DFT results

At the PBE level, TaNbMo in P3m1, #156 (same cell size and shape as TaWMo) shows a density of states within about 0.2 eV of the Fermi level of 0.914 states/eV per atom and a mean Fermi velocity of 4.845 10⁵ m/s.

According to rev-vdW-DF2, LaTaP2I2 in R-3m, #166 (remark: doubtful) has a density of states within about 0.2 eV of the Fermi level of 0.333 states/eV per atom.

According to PBEsol, ordered Ta0.4Nb0.6N in P-6m2, #187 (remark: doubtful) has a density of states within about 0.2 eV of the Fermi level of 0.084 states/eV per atom.

At the PBE level, Zr2Nb3N5 in R-3m, #166 shows a density of states within about 0.2 eV of the Fermi level of 0.427 states/eV per atom.